{"compound": "gaseous RuH2(PF3)2", "system": "name: dihydridobis(trifluorophosphine)ruthenium", "method": "r2SCAN-D4//ωB97X-D3(BJ)", "remark": "not checked against measurements", "vertical ionization potential [eV]": 8.94, "adiabatic ionization energy (AIE) including structural rearrangement of the cation [eV]": 8.27, "EA (vertical) [eV]": 1.09, "adiabatic electron affinity EA_ad [eV]": 2.10, "vertical photodetachment energy of the anion [eV]": 4.14}
{"compound": "gaseous Ir(CO)(PF3)", "system": "name: carbonyl(trifluorophosphine)iridium", "method": "r2SCAN-D4//ωB97X-D3(BJ)", "remark": "not checked against measurements", "vertical ionization potential [eV]": 8.49, "adiabatic electron affinity EA_ad [eV]": 2.39, "vertical photodetachment energy of the anion [eV]": 3.00}
{"compound": "gaseous Mg(OMe)2", "system": "name: dimethoxomagnesium", "method": "CCSD(T)//ωB97X-D3(BJ)", "remark": "not checked against measurements", "vertical ionization potential [eV]": 9.78, "first adiabatic ionization energy [eV]": 9.37, "adiabatic electron affinity EA_ad [eV]": 0.32, "vertical photodetachment energy of the anion [eV]": 1.19}
{"compound": "gaseous SiPh(OMe)2", "system": "name: dimethoxo(phenyl)silicon", "method": "PBE0-D3(BJ)//ωB97X-D3(BJ)", "remark": "not checked against measurements", "vertical ionization potential [eV]": 7.12, "first adiabatic ionization energy [eV]": 5.74, "EA (vertical) [eV]": 0.64, "adiabatic electron affinity EA_ad [eV]": 1.34, "vertical photodetachment energy of the anion [eV]": 2.08}
{"compound": "gaseous Mo(C2H4)(CO)2", "system": "name: dicarbonyl(ethylene)molybdenum", "method": "B2GP-PLYP-D3(BJ)//ωB97X-D3(BJ)", "remark": "not checked against measurements", "vertical ionization potential [eV]": 7.61, "EA (vertical) [eV]": 0.98, "adiabatic electron affinity EA_ad [eV]": 1.08, "vertical photodetachment energy of the anion [eV]": 1.76}
{"compound": "gaseous TeI3", "system": "name: tellurium triiodide", "method": "B2GP-PLYP-D3(BJ)//ωB97X-D3(BJ)", "remark": "not checked against measurements", "vertical ionization potential [eV]": 7.84, "first adiabatic ionization energy [eV]": 7.24, "adiabatic electron affinity EA_ad [eV]": 3.72}
{"compound": "gaseous InClBr2", "system": "name: dibromochloroindium", "method": "r2SCAN-D4//ωB97X-D3(BJ)", "remark": "not checked against measurements", "vertical ionization potential [eV]": 10.37, "first adiabatic ionization energy [eV]": 10.15, "EA (vertical) [eV]": 1.26, "adiabatic electron affinity EA_ad [eV]": 2.53, "vertical photodetachment energy of the anion [eV]": 3.39}
{"compound": "gaseous Rh(C5Me5)", "system": "name: (pentamethylcyclopentadienyl)rhodium", "method": "B2GP-PLYP-D3(BJ)//ωB97X-D3(BJ)", "remark": "not checked against measurements; spin-contaminated", "vertical ionization potential [eV]": 5.80}
{"compound": "gaseous RhCp(C2H4)(CO)", "system": "name: carbonyl(cyclopentadienyl)(ethylene)rhodium", "method": "PBE0-D3(BJ)//ωB97X-D3(BJ)", "remark": "not checked against measurements", "vertical ionization potential [eV]": 7.46, "first adiabatic ionization energy [eV]": 7.09, "adiabatic electron affinity EA_ad [eV]": 0.18, "vertical photodetachment energy of the anion [eV]": 0.89}
{"compound": "gaseous SiCl3(OAc)", "system": "name: (acetato)trichlorosilane", "method": "PBE0-D3(BJ)//ωB97X-D3(BJ)", "remark": "not checked against measurements", "vertical ionization potential [eV]": 10.63, "first adiabatic ionization energy [eV]": 9.95, "adiabatic electron affinity EA_ad [eV]": 0.62, "vertical photodetachment energy of the anion [eV]": 2.82}
{"compound": "gaseous TeCl4", "system": "name: tellurium tetrachloride", "method": "PBE0-D3(BJ)//ωB97X-D3(BJ)", "remark": "not checked against measurements", "vertical ionization potential [eV]": 10.26, "first adiabatic ionization energy [eV]": 9.87, "EA (vertical) [eV]": 1.82, "vertical photodetachment energy of the anion [eV]": 4.42}
{"compound": "gaseous MoO2Cl2(SMe2)", "system": "name: dichloro(dimethyl sulfide)dioxomolybdenum", "method": "B2GP-PLYP-D3(BJ)//ωB97X-D3(BJ)", "remark": "not checked against measurements", "vertical ionization potential [eV]": 10.07, "adiabatic ionization energy (AIE) including structural rearrangement of the cation [eV]": 8.86, "EA (vertical) [eV]": 1.39, "adiabatic electron affinity EA_ad [eV]": 2.03, "vertical photodetachment energy of the anion [eV]": 2.20}